At the r2SCAN level, the Mg solute–vacancy exchange jump into a neighboring Mo site of molybdenum (space group Im-3m) (2.73 Å hop along (0.5, 0.5, 0.5) in fractional coordinates) (remark: not checked against measurements) shows an energy barrier of 0.68 eV.
At the transition-state theory on r²SCAN+rVV10 level, the reaction Si-H* + B2H6 → Si-B2H5* + H2 on Si(110), with one H on each top Si atom (1.25 nm² cell, gas at 10 Pa) (remark: this method missed its lab check on sticking probabilities; a lower path may exist) shows a log10 of the net rate per site in s⁻¹, ignoring competing reactions (150 °C) of -16.3, a log10 of the net rate per site in s⁻¹, ignoring competing reactions (250 °C) of -12.9, a log10 of the net rate per site in s⁻¹, ignoring competing reactions (350 °C) of -10.5 and a log10 of the net rate per site in s⁻¹, ignoring competing reactions (450 °C) of -8.8.
According to PBE0-D3(BJ)//ωB97M-V, the gas-phase reaction SiH2Br2 → SiHBr + HBr (remark: not checked against measurements; the saddle lies below the separated products) has an activation enthalpy at 298 K (one step) of 253.5 kJ/mol.
At the transition-state theory on HSE06-D3(BJ)//r²SCAN+rVV10 level, tricarbonyl(cycloheptatriene)molybdenum adsorbed on a-Al2O3 with an OH site density of 7.2 sites/nm² (10 Pa gas pressure, 1.11 nm² cell) (remark: not checked against measurements; one patch of a glass that a learned potential made; the slab has a lower form) shows a log10 of the equilibrium fractional coverage by the intact molecule, ignoring reactions (250 °C) of -4.3.
At the rev-vdW-DF2 level, cyclo[C(CH2CH3)(SiCl)CHCHCHCH]* decomposition to (EtCp)* and SiCl* over Ni-terminated δ-Ni2Si(100) (indexed with b < a < c) (remark: a lower path, on which other bonds change too, may exist) shows a C-Si distance in the transition state (breaking bond) of 3.03 Å, a magnitude of the transition state's imaginary frequency (rigid slab) of 126 cm-1, a net Bader charge on the adsorbate in the transition state of -0.37 e and a zero-point correction to the forward barrier of -0.12 eV.
According to r2SCAN, a Zn atom (neighbours O at 1.93, 1.96, 2.17 and 2.38 Å; H at 1.66 Å; nearest metal In at 2.65 Å; 1.66 Å from the defect) at an O vacancy holding one H (charge -1; as H on metal; the missing O was bonded to 1 In, 1 Ga and 1 Zn; nearest metals Zn at 1.6 Å, In at 2.0 Å, Ga at 2.5 Å, Zn at 3.1 Å and Zn at 3.5 Å) in amorphous InGaZnO4 generated with a cooling rate of 270 K/ps (remark: not checked against measurements; a learned potential made the glass; it may ionize in a larger cell; metals trap two of the electrons, and in HSE06 such forms are almost never as stable as charge +1; includes a lasting rearrangement of the glass; without the cell's charged background, about 0.2 eV higher per unit of positive charge; with the core hole its sign may differ) has an initial-state Zn 1s binding-energy shift (relative to its element's mean in the defect-free film) of 0.65 eV and an initial-state Zn 1s binding-energy shift (relative to the same atom without the defect) of 0.88 eV.
According to rev-vdW-DF2, NO(ads) on Cu(111) (remark: this method missed its lab check) has an adsorption energy (negative if bound) of -1.25 eV and a formation energy (against NH3(g), H2O(g) and H2(g)) of 2.97 eV.
At the r²SCAN-D4//PBE0-D3(BJ) level, the gas-phase reaction Al(CH3CH(CH3)O)I2 → AlI2 + CH3CH(CH3)O (remark: not checked against measurements) shows a reaction enthalpy at 298 K of 431.9 kJ/mol.
According to RPBE on r²SCAN geometries, Au interstitial in a-WN (starting positions at the largest voids, after relaxation, mean over sites) (remark: not checked against measurements; a learned potential made the glass; the glass settled further at some sites) has a solution energy (against bulk Au) of 1.33 eV.
At the rev-vdW-DF2 level, CHCHC adsorbed on Al-terminated γ-TiAl(110) (remark: this method missed its lab check) shows a formation energy (against CH4(g) and H2(g)) of 3.22 eV.
According to LAK on r²SCAN geometries, ZnO (space group P6_3mc) doped with 8.8×10²⁰ cm⁻³ of Zr replacing 2.08% of the Zn atoms (neutral dopants on a regular lattice, r2SCAN cell of the dopant-free crystal, SOC off) (remark: not checked against measurements) has a Fermi level above the conduction band edge of 1.405 eV.
According to CCSD(T)//ωB97X-D3(BJ), the gas-phase dissociative ionization e⁻ + ZrCpBr → ZrBr + Cp⁺ + 2 e⁻ (remark: not checked against measurements; a ground state's spin is unsure) has a thermochemical threshold energy at 0 K of 13.63 eV.